PbGeO3 (Pm-3m, No. 221)
functional: HSE06 hybrid DFT
magnetic moment: 0.00 μB/atom